| Crystal | Space group | System | Method | Remark | Result |
|---|---|---|---|---|---|
| tetragonal Sr$_4$SbTe$_2$Cl | I4/mmm | under biaxial strain of -2.4% in the (100) plane | SevenNet-0+D3(BJ) (machine-learned potential) | - | strain energy per atom 10.49 meV atom⁻¹; mean in-plane stress σ$_∥$ (positive = tensile) -2.103 GPa |
| cubic barium aluminum niobium oxide Ba$_2$AlNbO$_6$ | Fm$\bar{3}$m | - | HSE | - | theoretical min. direct gap 4.463 eV |
| orthorhombic calcium cadmium copper oxide CaCdCu$_4$O$_6$ | Pmm2 | - | GGA-PBEsol | without LO-TO splitting | top zone-centre optical mode 612 cm-1 |
| BSb | P42/mnm | - | r2SCANh | - | theoretical energy gap 1.2 eV |